Calculated properties

orthorhombic Ba2CdBi2 in Cmc21 / PET-OMat-S (machine-learned potential) / compression modulus: 25 GPa
orthorhombic ZrGeO4 in Cmmm / DFT-PBEsol / static εr: 24.4